Calculated properties

the dhcp Al (0001) surface (P6_3/mmc) (6.9 Å slab) was studied in r²SCAN, where its surface formation energy equals 0.9 J m⁻². When Al (Fm-3m) is measured, the mean surface energy is 0.98 J/m² (crystal-vapor).
Within LDA, the orthorhombic Si2TiZr (010) surface (Pmn2_1) (6.7 Å slab) (remark: doubtful: it includes the strain energy of another functional's geometry) is found to have a surface formation energy of 2.8 J m⁻².
the trigonal SSeTe2Zn4 (11-20) surface (P3m1) (10.2 Å slab) was studied in PBEsol, where its surface formation energy equals 0.2 J m⁻².
The (110) surface of Li2PdGa (F-43m) (8.5 Å film) was studied in LDA (remark: doubtful: it includes the strain energy of another functional's geometry), where its surface formation energy equals 1.1 J m⁻².
Within PBE, the (110) surface of VMnN (I41md) (7.0 Å film) is found to have a surface formation energy of 2.2 J m⁻².
Within LDA, the L12 TiZn3 (111) surface (6.7 Å slab) (remark: doubtful: it includes the strain energy of another functional's geometry) is found to have a surface formation energy of 1.8 J m⁻².
the orthorhombic CMoW (010) surface (Pna2_1) (9.1 Å slab) was studied in PBE, where its surface formation energy equals 3.1 J m⁻².
Within PBE, the rhombohedral Al4C3 (11-20) surface (8.4 Å slab) is found to have a surface formation energy of 1.8 J m⁻².
Within PBEsol, the tetragonal HfO4Zr (110) surface (I4_1/a) (3.6 Å slab) is found to have a surface formation energy of 1.0 J m⁻².
the tetragonal CoGeNiSi (110) surface (P4mm) (4.4 Å slab) was studied in optB88-vdW (remark: doubtful: it includes the strain energy of another functional's geometry), where its surface formation energy equals 1.2 J m⁻².
Within LDA, the hexagonal Au2Ba (11-20) surface (P6/mmm) (4.8 Å slab) (remark: doubtful: it includes the strain energy of another functional's geometry) is found to have a surface formation energy of 0.9 J m⁻².
The (11-20) surface of SrIn2SbP (P63mc) (4.4 Å film) was studied in PBEsol (remark: doubtful: it includes the strain energy of another functional's geometry), where its surface formation energy equals 0.5 J m⁻².
Within PBEsol, the orthorhombic NiSiTi (100) surface (Pnma) (6.2 Å slab) (remark: doubtful: it includes the strain energy of another functional's geometry) is found to have a surface formation energy of 3.0 J m⁻².
the Cu3Au-type Pt3V (111) surface (4.5 Å slab) was studied in BLYP (remark: doubtful: it includes the strain energy of another functional's geometry), where its surface formation energy equals 1.1 J m⁻².
Within PBE, the (100) surface of WMo (Cmmm) (7.9 Å film) is found to have a surface formation energy of 3.7 J m⁻².
Within EAM (force field), the (001) surface of Pd3Ni (C2/c) (6.6 Å film) is found to have a surface formation energy of 1.5 J m⁻².
Within SevenNet-0 (machine-learned potential), the alpha-W (110) surface (11.2 Å slab) is found to have a surface formation energy of 3.4 J m⁻². In the lab, W (Im-3m) shows a mean surface energy of 2.9 J/m².
the monoclinic Mg5Se2Te3 (100) surface (C2/m) (9.2 Å slab) was studied in PBEsol (remark: doubtful: it includes the strain energy of another functional's geometry), where its surface formation energy equals 0.6 J m⁻².
Within PBEsol, the (010) surface of HfTiN (Cmmm) (3.7 Å film) is found to have a surface formation energy of 2.7 J m⁻².
Within MACE-MPA-0 (machine-learned potential), the rhombohedral CdSSeZn (11-20) surface (R3m) (4.1 Å slab) is found to have a surface formation energy of 0.2 J m⁻².
the rhombohedral Al2CO (11-20) surface (R3m) (6.5 Å slab) was studied in PBEsol, where its surface formation energy equals 1.5 J m⁻².
Within LDA, the hcp Ti (11-20) surface (4.3 Å slab) is found to have a surface formation energy of 2.3 J m⁻². As measured, Ti (P63/mmc) has a mean surface energy of 1.7 J/m².
Within MACE-MPA-0 (machine-learned potential), the hexagonal AgAuIn2O4 (11-20) surface (P-6m2) (8.2 Å slab) is found to have a surface formation energy of 0.8 J m⁻².
the cubic PdSe2 (010) surface (12.5 Å slab) was studied in PBE, where its surface formation energy equals 0.2 J m⁻².
the α-AlLiO2 (11-20) surface (9.8 Å slab) was studied in rigid-ion Morse (force field), where its surface formation energy equals 2.7 J m⁻².
Within PBE, the orthorhombic Ni2Pt (100) surface (Immm) (6.7 Å slab) is found to have a surface formation energy of 2.0 J m⁻².
Within PBEsol, the (11-20) surface of InGa2As2Sb (P3m1) (8.5 Å film) is found to have a surface formation energy of 0.5 J m⁻².
the hexagonal ClFTi (11-20) surface (P6_3/mmc) (6.1 Å slab) was studied in SevenNet-0 (machine-learned potential), where its surface formation energy equals -0.1 J m⁻².
Within PET-OMat-S (machine-learned potential), the hcp Cu (10-11) surface (7.9 Å slab) is found to have a surface formation energy of 1.5 J m⁻². Experimentally, Cu (Fm-3m) has a mean surface energy of 1.65 J/m² (solid-vapour).
Within PBE, the (110) surface of PtNiSi2 (P4mm) (9.2 Å film) (remark: doubtful: it includes the strain energy of another functional's geometry) is found to have a surface formation energy of 0.7 J m⁻².
Within PBE+D3(BJ), the wurtzite MgTe (11-20) surface (P6_3mc) (13.8 Å slab) (remark: doubtful: it includes the strain energy of another functional's geometry) is found to have a surface formation energy of 0.4 J m⁻².
Within PBEsol, the orthorhombic BCo (001) surface (Pnma) (7.8 Å slab) is found to have a surface formation energy of 3.6 J m⁻².